DFT results

When Au5CdAl2 in Immm is calculated with DFT (r2SCAN), the volumetric mass density is 12.89 g cm⁻³, the decomposition energy (negative if stable) is 6 meV per atom and the total density of states (TDOS) at EF is 0.30 per eV per atom.
We ran vdW-DF-cx on Th2C in R-3m and found that its volumetric mass density is 11.13 g cm⁻³, its decomposition energy (negative if stable) is 41 meV per atom and its total density of states (TDOS) at EF is 1.19 per eV per atom.
When orthorhombic In3Sc7 in No. 65 is calculated with r²SCAN+rVV10, the volumetric mass density is 4.78 g cm⁻³, the decomposition energy (negative if stable) is 63 meV per atom, the atomization energy per atom is 4.13 eV/atom and the total density of states (TDOS) at EF is 0.63 per eV per atom.
When monoclinic SnLa2O5 in No. 14 is calculated with DFT (r2SCAN), the volumetric mass density is 6.38 g cm⁻³, the decomposition energy (negative if stable) is 102 meV per atom and the atomization energy per atom is 6.15 eV/atom.
We ran DFT (r2SCAN) on hexagonal Pt3Sc5 in No. 193 and found that its volumetric mass density is 8.67 g cm⁻³, its decomposition energy (negative if stable) is 29 meV per atom, its atomization energy per atom is 5.73 eV/atom and its total density of states (TDOS) at EF is 0.91 per eV per atom.
When orthorhombic Zr2Dy in No. 63 is calculated with DFT (r2SCAN), the volumetric mass density is 7.40 g cm⁻³, the decomposition energy (negative if stable) is 54 meV per atom and the total density of states (TDOS) at EF is 0.87 per eV per atom.
In the lab, BePo (F-43m) shows a density of 7.3 g/cm³ (sphalerite). When zinc-blende BePo in No. 216 is calculated with r²SCAN+rVV10, the volumetric mass density is 7.25 g cm⁻³, the decomposition energy (negative if stable) is -105 meV per atom and the atomization energy per atom is 3.28 eV/atom.
Experimentally, Mg2SrSb2 (P-3m1) has a density of 4.2 g/cm³ (Al2CaSi2 type, X-ray density). When trigonal Mg2SrSb2 in No. 164 is calculated with DFT (r2SCAN), the volumetric mass density is 4.15 g cm⁻³, the decomposition energy (negative if stable) is -119 meV per atom and the atomization energy per atom is 3.00 eV/atom.
We ran DFT (r2SCAN) on Mg3WO6 in P21/c and found that its volumetric mass density is 5.76 g cm⁻³, its decomposition energy (negative if stable) is 63 meV per atom and its atomization energy per atom is 5.73 eV/atom.
We ran r²SCAN+rVV10 on hexagonal NbInS2 in No. 187 and found that its volumetric mass density is 5.53 g cm⁻³, its decomposition energy (negative if stable) is -22 meV per atom, its atomization energy per atom is 4.95 eV/atom and its total density of states (TDOS) at EF is 0.35 per eV per atom.
We ran DFT (r2SCAN) on tetragonal CrHf5Sb2 in No. 140 and found that its volumetric mass density is 11.84 g cm⁻³, its decomposition energy (negative if stable) is 16 meV per atom, its atomization energy per atom is 5.45 eV/atom and its total density of states (TDOS) at EF is 0.60 per eV per atom.
We ran r²SCAN+rVV10 on tetragonal In11Cu9Se20 in No. 82 and found that its volumetric mass density is 5.67 g cm⁻³, its decomposition energy (negative if stable) is 46 meV per atom and its atomization energy per atom is 3.51 eV/atom.
We ran DFT (r2SCAN) on PaCF in C2/m and found that its volumetric mass density is 10.19 g cm⁻³, its decomposition energy (negative if stable) is 10 meV per atom and its atomization energy per atom is 6.96 eV/atom.
Experiment gives GeTe (R3m) a density of 6.2 g/cm³ (approximate) and a cohesive energy of 589 kJ/mol (heats of formation). When orthorhombic GeTe in No. 62 is calculated with r²SCAN+rVV10, the volumetric mass density is 5.87 g cm⁻³, the decomposition energy (negative if stable) is 57 meV per atom and the atomization energy per atom is 3.29 eV/atom.
When tetragonal Cu2AgSbS4 in No. 82 is calculated with r²SCAN+rVV10, the volumetric mass density is 4.90 g cm⁻³, the decomposition energy (negative if stable) is 38 meV per atom and the atomization energy per atom is 3.56 eV/atom.
We ran DFT (r2SCAN) on hexagonal Sn4MnTi in No. 180 and found that its volumetric mass density is 7.31 g cm⁻³, its decomposition energy (negative if stable) is 34 meV per atom, its atomization energy per atom is 3.57 eV/atom and its total density of states (TDOS) at EF is 0.44 per eV per atom.
We ran DFT (r2SCAN) on cubic Bi5Sr3O12 in No. 230 and found that its volumetric mass density is 7.22 g cm⁻³, its decomposition energy (negative if stable) is 129 meV per atom, its atomization energy per atom is 4.24 eV/atom and its total density of states (TDOS) at EF is 0.23 per eV per atom.
When monoclinic Co4Fe5Ge in No. 12 is calculated with DFT (r2SCAN), the volumetric mass density is 8.45 g cm⁻³, the decomposition energy (negative if stable) is 13 meV per atom, the atomization energy per atom is 4.79 eV/atom and the total density of states (TDOS) at EF is 0.30 per eV per atom.
We ran DFT (r2SCAN) on cubic Ru6Ca4O19 in No. 197 (without spin polarization) and found that its volumetric mass density is 4.88 g cm⁻³, its atomization energy per atom is 5.12 eV/atom and its total density of states (TDOS) at EF is 0.696 per eV per atom.
We ran rev-vdW-DF2 on orthorhombic CuKSe2 in No. 62 and found that its volumetric mass density is 4.56 g cm⁻³, its decomposition energy (negative if stable) is 63 meV per atom and its total density of states (TDOS) at EF is 0.25 per eV per atom.
We ran r²SCAN+rVV10 on tetragonal HgRu2Y3 in No. 123 and found that its volumetric mass density is 8.73 g cm⁻³, its decomposition energy (negative if stable) is -3 meV per atom, its atomization energy per atom is 4.98 eV/atom and its total density of states (TDOS) at EF is 0.57 per eV per atom.
In the lab, InHf2C (P63/mmc) shows a density of 11.57 g/cm³ (theoretical density from lattice parameters). When InHf2C MAX phase in No. 194 is calculated with DFT (r2SCAN), the volumetric mass density is 11.44 g cm⁻³, the decomposition energy (negative if stable) is -37 meV per atom, the atomization energy per atom is 6.55 eV/atom and the total density of states (TDOS) at EF is 0.23 per eV per atom.
When rhombohedral ordered In1.5Al0.5O3 in No. 148 is calculated with DFT (r2SCAN), the volumetric mass density is 6.56 g cm⁻³, the decomposition energy (negative if stable) is 25 meV per atom and the atomization energy per atom is 4.97 eV/atom.
We ran r²SCAN+rVV10 on monoclinic ordered YTe0.2Se0.8 in No. 12 and found that its volumetric mass density is 5.98 g cm⁻³, its decomposition energy (negative if stable) is 33 meV per atom, its atomization energy per atom is 5.43 eV/atom and its total density of states (TDOS) at EF is 0.48 per eV per atom.
We ran r²SCAN+U+rVV10 on rhombohedral MoLi2Br6 in No. 148 and found that its volumetric mass density is 4.27 g cm⁻³ and its decomposition energy (negative if stable) is 32 meV per atom.
We ran DFT (r2SCAN) on monoclinic TaSb3O8 in No. 7 and found that its volumetric mass density is 7.00 g cm⁻³, its decomposition energy (negative if stable) is -1 meV per atom and its atomization energy per atom is 5.15 eV/atom.
Experiment gives Mo2YLiO8 (scheelite, I41/a) a density of 4.67 g/cm³ (single crystal). When scheelite-type Mo2YLiO8 in No. 82 is calculated with DFT (r2SCAN), the volumetric mass density is 4.73 g cm⁻³, the decomposition energy (negative if stable) is 4 meV per atom and the atomization energy per atom is 5.91 eV/atom.
We ran DFT (r2SCAN) on LiMn2Ni9 in P4/mmm and found that its volumetric mass density is 8.16 g cm⁻³, its decomposition energy (negative if stable) is 32 meV per atom, its atomization energy per atom is 4.26 eV/atom and its total density of states (TDOS) at EF is 0.59 per eV per atom.
We ran DFT (r2SCAN) on hexagonal NiMnGe in No. 194 and found that its volumetric mass density is 7.89 g cm⁻³, its decomposition energy (negative if stable) is 39 meV per atom, its atomization energy per atom is 4.21 eV/atom and its total density of states (TDOS) at EF is 0.31 per eV per atom.
When hexagonal Al2Zn3Ba in No. 191 is calculated with r²SCAN+rVV10, the volumetric mass density is 5.34 g cm⁻³, the decomposition energy (negative if stable) is 113 meV per atom, the atomization energy per atom is 2.62 eV/atom and the total density of states (TDOS) at EF is 0.30 per eV per atom.
We ran DFT (r2SCAN) on cubic InAuZr in No. 216 and found that its volumetric mass density is 9.90 g cm⁻³, its decomposition energy (negative if stable) is -76 meV per atom and its atomization energy per atom is 4.45 eV/atom.
Measurements on ZnCu (Pm-3m) find a density of 8.32 g/cm³ (zhanghengite, calculated from X-ray cell). We ran DFT (r2SCAN) on beta-brass (ZnCu) in No. 221 and found that its volumetric mass density is 8.61 g cm⁻³, its decomposition energy (negative if stable) is 2 meV per atom, its atomization energy per atom is 2.79 eV/atom and its total density of states (TDOS) at EF is 0.23 per eV per atom.